Calculated properties

AlAu$_{6}$Pd$_{2}$ (C2/m) was studied in r2SCAN+SOC (remark: doubtful: it includes the strain energy of another functional's geometry), where its formation energy equals -0.2 eV/atom.

Pt$_{5}$Se$_{2}$S$_{2}$ (Pc) was studied in DFT (PBEsol), where its formation energy equals -0.4 eV/atom.

SnSc$_{6}$Mg (P$\bar{6}$m2) was studied in SCAN+rVV10, where its formation energy equals -0.3 eV/atom.

SnSb$_{3}$ (R$\bar{3}$m) was studied in DFT (PBEsol), where its formation energy equals 0.0 eV/atom.

CrHfAs (P$\bar{6}$2m) was studied in MACE-MPA-0 (machine-learned potential) (remark: doubtful: it relaxed to a cell whose proportions differ from the given one's by over 8%), where its formation energy equals -0.6 eV/atom.

Within MACE-MPA-0 (machine-learned potential), Mo$_{4}$V$_{3}$ (I4/mmm) is found to have a formation energy of -0.1 eV/atom.

RuZr$_{3}$Hf$_{3}$S (P1) was studied in PBEsol+SOC (remark: doubtful: it includes the strain energy of another functional's geometry), where its formation energy equals -0.4 eV/atom.

Within DFT (PBEsol), Cs2Fe4SbP3 (Amm2) is found to have a formation energy of -0.4 eV/atom.

Lu2PbCl2 (R-3m) was studied in rVV10, where its formation energy equals -1.3 eV/atom.

Within hybrid DFT (HSE06), Sc$_{3}$C (R$\bar{3}$m) (remark: doubtful: it includes the strain energy of another functional's geometry) is found to have a formation energy of -0.4 eV/atom.

NbAlO$_{4}$ (I4$_{1}$md) was studied in DFT (LDA) (remark: doubtful: it includes the strain energy of another functional's geometry), where its formation energy equals -3.1 eV/atom.

Within hybrid DFT (HSE06), Si$_{6}$Ge$_{5}$C (P31m) is found to have a formation energy of 0.1 eV/atom.